Simulation summary

| crystal | case | method | remark | result |
|---|---|---|---|---|
| polar o-phase (Pca21) Hf0.5Zr0.5O2(001) with IrAl(110) top and bottom contacts shorted together | 8 cation layers, ordered cation arrangement, CsCl-type IrAl pseudomorphic to the film, single ferroelectric domain, abrupt junctions, P relative to centrosymmetric cubic fluorite | PBEsol with a finer k-mesh on r2SCAN+rVV10 geometries | the same calculation in r2SCAN+rVV10 missed its lab check; includes any change in the interface's bonding | electron barrier change ΔΦn upon polarization switching (away from the electrode minus toward it) 0.03 eV |
| short-circuited Pt(111)/wurtzite Al0.67Sc0.33N(0001)/Pt(111) capacitor | 8 cation planes thick, ordered alloy with zigzag chains of the rarer cation, fcc Pt strained to fit the film, abrupt single-domain model, with 1/3 N added for each outermost cation at its top interface, at the top electrode | TASK on r2SCAN+rVV10 geometries | the same calculation in r2SCAN+rVV10 missed its lab check; includes any change in the interface's bonding | electron barrier change ΔΦn upon polarization switching (away from the electrode minus toward it) 0.13 eV |
| MFM capacitor at V = 0 (film: Pca21 HfO2 (001), both electrodes: RuO2 (100) with O termination) | 8 cation planes thick, rutile RuO2 strained to fit the film, abrupt single-domain model, polarization counted from cubic fluorite | RPBE on r2SCAN+rVV10 geometries | the same calculation in r2SCAN+rVV10 missed its lab check; an electrode reconstructed; sensitive to spin; includes any change in the interface's bonding | electron barrier change ΔΦn upon polarization switching (away from the electrode minus toward it) 1.57 eV |
| short-circuited Mo(110)/Pca2_1-Hf0.5Zr0.5O2(001)/Mo(110) heterostructure | 8 cation planes thick, ordered alloy, bcc Mo strained to fit the film, abrupt single-domain model, polarization counted from cubic fluorite, with Nb in place of all the outermost cations and 1/2 O added for each outermost cation at its top interface, at the top electrode | TASK on r2SCAN+rVV10 geometries | the same calculation in r2SCAN+rVV10 missed its lab check; includes any change in the interface's bonding | electron barrier change ΔΦn upon polarization switching (away from the electrode minus toward it) 0.44 eV |
| tetragonal PbTiO3(001) film (space group P4mm) between two short-circuited SrO-terminated SrRuO3(001) electrodes | thickness 17 cation planes, terminated by TiO2, in-plane biaxial strain -1%, SrRuO3 in the cubic perovskite structure strained to match the ferroelectric, abrupt junctions, single-domain state | TASK on r2SCAN+rVV10 geometries | the same calculation in r2SCAN+rVV10 missed its lab check; sensitive to spin; carriers spilled into the film in r2SCAN+rVV10, so barriers and fields reflect a pinned band edge, not the interface; includes any change in the interface's bonding | electron barrier change ΔΦn upon polarization switching (away from the electrode minus toward it) 2.02 eV |
| a shorted capacitor of polar (Pca21) Hf0.5Zr0.5O2 (001) between W(110) electrodes | 8 cation planes thick, ordered alloy, bcc W strained to fit the film, abrupt single-domain model, polarization counted from cubic fluorite, with W in place of all the outermost cations and 1 O added for each outermost cation at its top interface, at the bottom electrode | spin-polarized r2SCAN+rVV10 on geometries relaxed without spin | the same calculation in r2SCAN+rVV10 missed its lab check; includes any change in the interface's bonding | electron barrier change ΔΦn upon polarization switching (away from the electrode minus toward it) -0.44 eV |
| short-circuited Au(111)/Pca2_1-Hf0.5Zr0.5O2(001)/Au(111) heterostructure | ferroelectric: ordered alloy, 8 cation layers, single domain, electrodes: FCC Au strained to the ferroelectric, interfaces: abrupt, polarization reference: cubic fluorite | TASK on r2SCAN+rVV10 geometries | the same calculation in r2SCAN+rVV10 missed its lab check; an electrode reconstructed; includes any change in the interface's bonding | electron barrier change ΔΦn upon polarization switching (away from the electrode minus toward it) 0.04 eV |
| shorted capacitor of polar (Pca21) Hf0.5Zr0.5O2 (001) on Ti-ended TiN(111) and under W(110) | 8 cation planes thick, ordered alloy, rock-salt TiN and bcc W strained to fit the film, abrupt single-domain model, polarization counted from cubic fluorite, at the top electrode | r2SCAN+rVV10 | this method missed its lab check; includes any change in the interface's bonding | electron barrier change ΔΦn upon polarization switching (away from the electrode minus toward it) -0.54 eV; change in electron Schottky barrier height on polarization reversal, scaled to a thick film (P away from minus toward the electrode) -0.55 eV; effective screening length λ -0.044 Å |